{"compound": "TiBa2O4", "space_group": "No. 139", "method": "r2SCAN meta-GGA", "average electron effective mass [mₑ]": 0.73}